FeSc2 (space group #139); r2SCAN meta-GGA (remark: the magnetic order is undecided); magnetic moment: 0.0 Bohr magnetons per atom
Cl6FeK3Na (space group #11); r2SCAN+U+rVV10 (remark: the magnetic order is undecided); magnetic moment: 0.4 Bohr magnetons per atom
BeS7Tm4 (space group #173); HSE06 hybrid DFT (remark: 4f moments left out); magnetic moment: 0.0 Bohr magnetons per atom
F6Hg2Sr (space group #189); r2SCAN+rVV10; magnetic moment: 0.0 Bohr magnetons per atom
FeLi3O4 (space group #12); r2SCAN+U; magnetic moment: 0.0 Bohr magnetons per atom
I6PtTl2 (space group #128); r2SCAN+rVV10; magnetic moment: 0.0 Bohr magnetons per atom
BaCd (space group #221); r2SCAN meta-GGA; magnetic moment: 0.0 Bohr magnetons per atom
Mg2Si (space group Pnma); DFT (PBE); magnetic moment: 0.0 Bohr magnetons per atom
AgNaO2 (space group #15); r2SCAN meta-GGA; magnetic moment: 0.0 Bohr magnetons per atom
GaNaO2 (space group #122); r2SCAN meta-GGA; magnetic moment: 0.0 Bohr magnetons per atom
FeMn5Y3 (space group #1); r2SCAN meta-GGA; magnetic moment: 0.2 Bohr magnetons per atom
GaZr2 (space group #140); r2SCAN meta-GGA; magnetic moment: 0.0 Bohr magnetons per atom
K2NbWO6 (space group Fm-3m); DFT (PBE); magnetic moment: 0.0 Bohr magnetons per atom
RhSc6Te2 (space group #189); r2SCAN meta-GGA; magnetic moment: 0.1 Bohr magnetons per atom
Ti5ZnSb3 (space group P63/mcm); DFT (PBE); magnetic moment: 0.0 Bohr magnetons per atom
AuCaI (space group #129); vdW-DF-cx; magnetic moment: 0.0 Bohr magnetons per atom
K2FeAlO4 (space group Pc); DFT (PBE); magnetic moment: 0.0 Bohr magnetons per atom
Mg2TiPt3 (space group P4/mmm); r2SCAN meta-GGA; magnetic moment: 0.0 Bohr magnetons per atom
LiRh2Si2 (space group P4/mbm); r2SCAN meta-GGA; magnetic moment: 0.0 Bohr magnetons per atom
Mn2P2Sr (space group #139); r2SCAN+rVV10; magnetic moment: 0.0 Bohr magnetons per atom
LiPdGa2 (space group Fm-3m); r2SCAN meta-GGA; magnetic moment: 0.0 Bohr magnetons per atom
CsO8W2Y (space group #49); HSE06 hybrid DFT; magnetic moment: 0.0 Bohr magnetons per atom
FePd2Se2 (space group Ibam); r2SCAN meta-GGA; magnetic moment: 0.0 Bohr magnetons per atom
Li2LuAg (space group Fm-3m); r2SCAN meta-GGA; magnetic moment: 0.2 Bohr magnetons per atom